First-principles data

Crystal, System, Method, Remark, Minimum Ge–Ge bond length [Å], d_max(Ge–Ge) [Å], r(Ge_surf–Pt_ads) [Å]
adsorbate-free Ge(100) with buckled Ge-Ge dimers in a p(2×2) arrangement, "surface Ge atom (bonded to 3 Ge, and to Pt of the adsorbate; 0.2 Å below the adsorbate-free surface's top heavy atom; one of 2 alike) beside intact adsorbed Pt(MeCp)Me3, coverage 0.78 per nm²", r²SCAN+rVV10, "partly dissociated, with a bond stretched by over 18%; at best metastable, as a reacted form is lower", 2.45, 2.54, 2.62